{"compound": "Ga2O3 in the amorphous phase", "system": "O atom (bonded to 3 Ga; 3.46 Å from the defect) at interstitial H (charge +1; as a hydroxyl; nearest metals Ga at 2.3 Å, Ga at 2.4 Å, Ga at 2.4 Å, Ga at 2.5 Å and Ga at 2.9 Å)", "method": "DFT-r2SCAN", "remark": "such values missed their lab check; a learned potential made the glass", "NQCC C_Q for ¹⁷O [MHz]": 6.92, "η (EFG)": 0.15}
{"compound": "HfZrO4", "space_group": "Pc", "system": "Mg on Hf's site next to W on Hf's site, polar orthorhombic phase, Hf and Zr in alternate (001) planes, charge +1, spin 1/2, about C1 symmetry, nucleus: Zr with 7 O at 2.02 to 2.28 Å, 2.28 Å from the atom with the most spin", "method": "DD-PBE0 on HSE06 geometries", "remark": "the isotropic part lacks core polarization", "Zr-91 spin-dipolar hyperfine constant A_dip (A∥ = A_iso + 2A_dip) [MHz]": -0.28}